Simulation summary

With LDA, we obtain for TcAg₂I₆ (R-3) an electronic DOS in a window of about ±0.2 eV centered on the Fermi energy of 0.998 states/eV per atom.
Calculations on a sheet of Hf₃S₂SeTe₃ (P31m) (3 layers) with rVV10 yield an electronic DOS in a window of about ±0.2 eV centered on the Fermi energy of 0.213 states/eV per atom.
Calculations on MoTa₃(100) (I4/mmm) (6.9 Å film) with LDA (remark: doubtful) yield an electronic DOS in a window of about ±0.2 eV centered on the Fermi energy of 1.162 states/eV per atom.
With optB88-vdW, we obtain for Ru₃Nb(100) (I4/mmm) (7.7 Å film) an electronic DOS in a window of about ±0.2 eV centered on the Fermi energy of 1.156 states/eV per atom.
With r²SCAN, we obtain for Cu₂Pt(001) (I4₁/amd) (5.6 Å film) an electronic DOS in a window of about ±0.2 eV centered on the Fermi energy of 0.639 states/eV per atom.
With HSE, we obtain for Th₂Ge(101) (I4/mcm) (11.6 Å film) an electronic DOS in a window of about ±0.2 eV centered on the Fermi energy of 0.745 states/eV per atom.
Calculations on CuPd₂Zr(100) (Pmmn) (6.8 Å film) with GGA-PBEsol yield an electronic DOS in a window of about ±0.2 eV centered on the Fermi energy of 0.348 states/eV per atom.
Calculations on a (110) film of TaNiGa (about 12 Å thick, with Sn for the outermost Ga) with r²SCAN-L yield an electronic DOS in a window of about ±0.2 eV centered on the Fermi energy of 0.701 states/eV per atom.
Calculations on SnAuMg₂ (P4/mmm) with r²SCAN (remark: doubtful) yield an electronic DOS in a window of about ±0.2 eV centered on the Fermi energy of 0.298 states/eV per atom.
With HSE, we obtain for AuMgBa₂(11-20) (R3m) (9.5 Å film) an electronic DOS in a window of about ±0.2 eV centered on the Fermi energy of 0.748 states/eV per atom.
Calculations on Al₅CoIr₄ (P4/mmm) with GGA-PBEsol yield an electronic DOS in a window of about ±0.2 eV centered on the Fermi energy of 0.229 states/eV per atom, a spin polarization near the Fermi level of 2.98 %, a shear modulus (VRH average) of 129.8 GPa, a Young's modulus (Voigt–Reuss–Hill average) of 328.8 GPa, a C11 of 389.3 GPa and a C12 of 154.4 GPa.
With HSE, we obtain for MnFeNi2 (R3m) (remark: doubtful: the result may owe much to the strain of another method's geometry) an electronic DOS in a window of about ±0.2 eV centered on the Fermi energy of 0.308 states/eV per atom, a spin polarization near the Fermi level of -35.57 % and a highest spin moment of any atom of 3.502 μB.